We ran r2SCAN on Sr3Rh4Ga2 [C2/m] and found that its mean Sr Bader volume is 19.9 Å3, its mean Rh Bader volume is 25.3 Å3 and its mean Ga Bader volume is 19.5 Å3. When La₂CaSe₃ [Immm, #71] is calculated with r²SCAN+rVV10, the mean Ca Bader volume is 14.0 Å3, the mean La Bader volume is 23.5 Å3 and the mean Se Bader volume is 34.4 Å3. When Ga₄Au₃PdSr₂ [P4̄m2, #115] is calculated with r2SCAN, the mean Sr Bader volume is 18.8 Å3, the mean Pd Bader volume is 22.4 Å3, the mean Au Bader volume is 27.5 Å3 and the mean Ga Bader volume is 16.9 Å3. We ran r²SCAN+rVV10 on C22H14BrN3 [Cc] and found that its mean C Bader volume is 10.2 Å3, its mean H Bader volume is 6.1 Å3, its mean N Bader volume is 20.0 Å3 and its mean Br Bader volume is 36.0 Å3.